First-principles data

Compound & Case & Functional & Result \\
\hline
transition state of the gas-phase protolysis MoH2Cp2 + H2O2 → MoH(OOH)Cp2 + H2 & singlet pathway & ωB97X-D3(BJ) & H–H bond-forming distance 0.90 Å; Mayer BO (H-H, forming) 0.65 \\
TS of the protolysis SiHI$_{2}$NH$_{2}$(g) + NH$_{3}$(g) → SiI$_{2}$(NH$_{2}$)$_{2}$(g) + H$_{2}$(g) & singlet pathway & ωB97X-D3(BJ) & H–H bond-forming distance 1.08 Å; Mayer BO (H-H, forming) 0.43 \\
the reactant complex of the gas-phase protolysis TaH(NH2)2Cp2 + NH3 → Ta(NH2)3Cp2 + H2 & singlet & ωB97X-D3(BJ) & internuclear distance R(H–H) of the bond created by the reaction 2.20 Å; H–H Mayer bond order (bond formed in the reaction) 0.00 \\